Computed values

## amorphous Al2O3 with 7.2 OH per nm², reaction O-H* + Mo(NtBu)2(NMe2)2 → O-Mo(NtBu)2(NMe2)* + HNMe2 (Mo(NtBu)2(NMe2)2 = bis(tert-butylimido)bis(dimethylamido)molybdenum) at a full inhibitor layer of ethanol (bound by EtOH + OH* → C2H5O* + H2O; 5.4 per nm²), less one molecule per cell,, 1.11 nm² cell, gas at 10 Pa
transition-state theory on optB88-vdW//r2SCAN+rVV10 results
remark: not checked against measurements; crowded by its periodic images; from a constrained structure, not a true saddle; one patch of a glass that a learned potential made; the slab has a lower form; the top may be a constrained point on the way into the layer; with estimated vibrations
log10 k<sub>fwd</sub> (k<sub>fwd</sub> in s⁻¹, adsorbed reactant) at 250 °C: -11.1

## clean tungsten (110) surface, reaction [C8H17S]* + HfCp(NMe2)3 → NMe2* + [C8H17S]Hf(C5H5)(NMe2)2 (HfCp(NMe2)3 = (cyclopentadienyl)tris(dimethylamido)hafnium) at a full inhibitor layer of 1-octanethiol (bound by OctSH → C8H17S* + ½ H2; 6.1 per nm²), less one molecule per cell,, 10 Pa gas pressure, 1.48 nm² cell
transition-state theory on optB88-vdW//r2SCAN+rVV10 results
remark: not checked against measurements; an inhibitor lifts off the surface, over an unknown barrier; from a constrained structure, not a true saddle; with estimated vibrations
log10 k<sub>fwd</sub> (k<sub>fwd</sub> in s⁻¹, adsorbed reactant) at 250 °C: -55.0

## native oxide of molybdenum, modeled as amorphous MoO<sub>3</sub> with 4.1 OH per nm², reaction O-H* + HfCl4 → O-HfCl3* + HCl at a full inhibitor layer of ethanol (bound by EtOH + OH* → C2H5O* + H2O; 3.4 per nm²), less one molecule per cell,, 10 Pa gas pressure, 1.46 nm² cell
transition-state theory on HSE06-D3(BJ)//r2SCAN+rVV10 results
remark: not checked against measurements; from a constrained structure, not a true saddle; one patch of a glass that a learned potential made; the products lie above the transition state; with estimated vibrations
log10 k<sub>fwd</sub> (k<sub>fwd</sub> in s⁻¹, adsorbed reactant) at 250 °C: 4.9

## native oxide of Co metal (wurtzite CoO(0001) model, 5.7 bridging OH groups per nm²), reaction O-H* + MoO2Cl2 → O-MoO2Cl* + HCl at a full inhibitor layer of acetylacetone (enol) (bound by Hacac + OH* → C5H7O2* + H2O; 2.8 per nm²), 10 Pa gas pressure, 1.40 nm² cell
transition-state theory on HSE06-D3(BJ)//r2SCAN+rVV10 results
remark: not checked against measurements; from a constrained structure, not a true saddle; its electronic state is in doubt; the top may be a constrained point on the way into the layer; the true top may be higher; with estimated vibrations
log10 k<sub>fwd</sub> (k<sub>fwd</sub> in s⁻¹, adsorbed reactant) at 400 °C: -4.6
log10 of the reactive sticking coefficient at 400 °C: -4.5

## bare Ru(0001), reaction [C4H12O3Si]* + Ru(tmm)(CO)3 → [C4H12O3Si]Ru(tmm)(CO)2* + CO (Ru(tmm)(CO)3 = tricarbonyl(trimethylenemethane)ruthenium) at a full inhibitor layer of butyltrihydroxysilane (bound by Si(nBu)(OH)3 → SiC4H11O3* + ½ H2; 5.1 per nm²), 1.57 nm² cell, gas at 10 Pa
transition-state theory on optB88-vdW//r2SCAN+rVV10 results
remark: not checked against measurements; from a constrained structure, not a true saddle; with estimated vibrations
log10 k<sub>fwd</sub> (k<sub>fwd</sub> in s⁻¹, adsorbed reactant) at 250 °C: -32.8

## Si0.5Ge0.5(100), with OH on each dimer's Si and H on its Ge, on alternate sides of the row, reaction MoO2Cl2 → MoOCl2(H)* + O* (in which the surface's Si-Ge bond parts, with what it took from the surface in brackets) at a full inhibitor layer of (dimethylamino)trimethylsilane (bound by SiMe3(NMe2) + H* → SiC3H9* + C2H7N; 3.3 per nm²), less one molecule per cell,, 1.22 nm² cell, gas at 10 Pa
transition-state theory on rev-vdW-DF2//r2SCAN+rVV10 results
remark: not checked against measurements; a structure isn't fully relaxed; from a constrained structure, not a true saddle; one random arrangement of the alloy; with estimated vibrations
log10 k<sub>fwd</sub> (k<sub>fwd</sub> in s⁻¹, adsorbed reactant) at 400 °C: 2.0

## amorphous HfO2 with 6.7 OH per nm², reaction [C4H9S]* + HfCp2Me2 → Me* + [C4H9S]Hf(C5H5)2Me (HfCp2Me2 = bis(cyclopentadienyl)dimethylhafnium) at a full inhibitor layer of butanethiol (bound by BuSH + OH* → C4H9S* + H2O; 3.3 per nm²), less one molecule per cell,, 1.19 nm² cell, gas at 10 Pa
transition-state theory on ωB97M-V//r2SCAN+rVV10 results
remark: not checked against measurements; an unconfirmed saddle; one patch of a glass that a learned potential made; with estimated vibrations
log10 k<sub>fwd</sub> (k<sub>fwd</sub> in s⁻¹, adsorbed reactant) at 250 °C: 0.9

## bare TiN(100) surface, reaction SiMe2(C2H4CF3)(NMe2) → C7H15F3NSi* + H* (by C-H scission, with the H going to the surface's N; SiMe2(C2H4CF3)(NMe2) = (dimethylamino)dimethyl(3,3,3-trifluoropropyl)silane), 10 Pa gas pressure, 1.16 nm² cell
transition-state theory on optB88-vdW//r2SCAN+rVV10 results
remark: r2SCAN+rVV10 missed its lab check on sticking probabilities; crowded by its periodic images; with estimated vibrations
log10 k<sub>fwd</sub> (k<sub>fwd</sub> in s⁻¹, adsorbed reactant) at 250 °C: 2.6